crystal; space group; system; theory; remark; total magnetic moment per atom [μ_B/atom]
C12H14MnN4O14; #2; at 1 GPa; PBE0-1/3; -; 0.11
Ba2LaCoO6; #225; +2% biaxial strain in the (001) plane; HSE06 hybrid DFT; -; 0.20
Ti2FeIr2PdTl2; #115; on the lattice of Ti2FeIr2PdAl2; r2SCAN meta-GGA; -; 0.11
Mo2IrO6; P-3m1; at 5 GPa; OFR2; not the ground state; 0.43
InZnVF6; #149; spins ferromagnetic; DFT-LDA; -; 0.22
Cs2KTiF6; Fm-3m; -0.75% biaxial strain in the (111) plane; MS-PBEl; -; 0.10
Au4MnNiGe2S8; Amm2; -; HSE06 hybrid DFT; -; 0.39
FeCo3Ni3; #176; -3.6% biaxial strain in the (0001) plane; HSE06 hybrid DFT; -; 1.47
Ca2MgCo2; Immm; -; r2SCAN meta-GGA; doubtful: it relaxed to a cell whose proportions differ from the given one's by over 8%; 0.52
Sc4IrCo; #123; -; PBEsol+SOC; -; 0.11
TlAgMnSnI6; R3; -; optPBE-vdW; -; 0.50
CoPd7; Fm-3m; -; DFT-LDA; -; 0.51
CrZr2NbN4; #119; spins alternating (101) planes; r2SCAN meta-GGA; -; 0.00
Mn2Ge; P63/mmc; spins ferromagnetic; optB88-vdW; -; 1.42
Sr2CrTaO6; I4/m; -; PBEsol+SOC; not the ground state; 0.30
KNp2S6; #71; -; DFT (PBEsol); -; 0.78
SrFeCr2O8; #164; +2% uniaxial strain along [11-20]; mTASK; -; 0.33
Ti5Te6Se2; C2/m; -; DFT (PBEsol); -; 0.07
C12H11Cl3CoN6; P-1; at 1 GPa; OFR2; -; 0.09
MnNi5; P-62m; -1.5% biaxial strain in the (0001) plane; r2SCAN meta-GGA; -; 1.14
AgMnTiS4; #74; -3% biaxial strain in the (001) plane; r2SCAN meta-GGA; -; 0.00
Co3PdNi4; #25; -; optPBE-vdW; -; 0.96
Ba4CoCuSi6; Fmm2; -; AM05; -; 0.02
ScHfCoZn; #99; spins alternating (001) planes; r2SCAN meta-GGA; doubtful; 0.00
MgMn5Te6; #156; -; PBEsol+SOC; -; 2.08
MnNi2Ga3; #123; on the lattice of MnNi2Al3; r2SCAN meta-GGA; -; 0.00
TaTiCo6; Pmm2; +2% biaxial strain in the (001) plane; BEEF-vdW; -; 0.57
V3PO7; #160; spins parallel; mTASK; -; 0.55
Sr2LaRuO6; #2; on the lattice of Ba2LaRuO6; HLE17; -; 0.30
LaFe2Sn; #194; -; MGGAC; -; 1.09
Zr4TiAl3; #69; -; LAK; -; 0.15
La2CuN3; #71; +2.4% biaxial strain in the (100) plane; HSE06 hybrid DFT; -; 0.04